Simulation summary

Q: What does PBEsol give for RbKAgNbO4 (I-4, tetragonal)?
A: The ε(0) is 7.7.

Q: What does PBEsol give for RbLiCl2 (P4/nmm)?
A: The ε(0) is 7.4.

Task: estimate the PBEsol result for Al2Se5 (I4/m, tetragonal) ((001)-plane biaxial strain: +1%, cell clamped out of plane).
Answer: ε(0) 19.6

Task: estimate the r²SCAN result for LiLa2TaS4O2 (P1, triclinic).
Answer: ε(0) 23.7

Experiment gives unstrained BaTiO3 (trigonal, R3m) a static permittivity of 500 (173 to 203 K, approximate, below 1e8 Hz).
Q: What does PBEsol give for rhombohedral BaTiO3 ((11-20)-plane biaxial strain: +1.6%, cell clamped out of plane)?
A: The ε(0) is 38.6.

Q: What does r²SCAN give for B2GaAl2N5 (I-4m2, tetragonal)?
A: The ε(0) is 11.2.

Task: estimate the PBEsol result for BaSrBiVO6 (R3).
Answer: ε(0) 36.6

Q: What does r²SCAN give for HfZr2TiO8 (P-42m, tetragonal) (-1% equibiaxial strain in (100))?
A: The ε(0) is 29.4.

Q: What does r²SCAN give for CsAuTeSe2 (C2/c, monoclinic)?
A: The ε(0) is 8.7.

In the lab, ZnSe (F-43m) shows a static permittivity of 9.2 (300 K).
Task: estimate the PBEsol result for ZnSe (R3m) (remark: doubtful).
Answer: ε(0) 10.2

Q: What does r²SCAN give for Ba3Sr3As2PBr3 (Cm, monoclinic)?
A: The ε(0) is 12.3.

Task: estimate the PBEsol result for BePbS2 (Pmc21, orthorhombic).
Answer: ε(0) 12.0

Q: What does PBEsol give for GeSnSSe (Cm, monoclinic) (remark: doubtful)?
A: The ε(0) is 54.1.

When unstrained SiC (6H, P63mc) is measured, the static permittivity is 9.7.
Task: estimate the PBEsol result for 6H-SiC (P63mc, hexagonal) (+1% equibiaxial strain in (11-20)).
Answer: ε(0) 10.7

Q: What does r²SCAN give for BaMgSe2 (Cm, monoclinic)?
A: The ε(0) is 15.1.

Task: estimate the PBEsol result for RaSrSTe (R3m, rhombohedral) (ε_[0001] = +2%, uniaxial).
Answer: ε(0) 13.5

Measurements on unstrained PbTiO3 (P4mm) find a static permittivity of 190 (298 K).
Task: estimate the PBEsol result for PbTiO3 (P21/m, monoclinic) (+1.5% equibiaxial strain in (100)).
Answer: ε(0) 26.1

As measured, BaWO4 (I41/a) has a static permittivity of 8.2 (ceramic, microwave).
Task: estimate the r²SCAN result for BaWO4 (I41/amd, tetragonal).
Answer: ε(0) 6.7

Q: What does r²SCAN give for CsMgSbCl6 (P312, trigonal)?
A: The ε(0) is 9.1.

Task: estimate the PBEsol result for BaCdTiSe4 (P4/nbm).
Answer: ε(0) 9.0

Task: estimate the r²SCAN result for Li2Mg2TlGaO6 (C2, monoclinic) (+0.75% equibiaxial strain in (001)).
Answer: ε(0) 21.2

Q: What does r2SCAN+D3(BJ)-ATM give for CdCN2 (R-3m, rhombohedral) ((0001)-plane biaxial strain: +1%, cell clamped out of plane)?
A: The ε(0) is 11.4.

Q: What does PBEsol give for SrZn2F6 (P-31m, trigonal)?
A: The ε(0) is 7.9.

Q: What does PBEsol give for Al3GaC2O2 (Fmm2, orthorhombic) (+1.6% [010] uniaxial strain, lateral dimensions fixed) (remark: doubtful)?
A: The ε(0) is 13.4.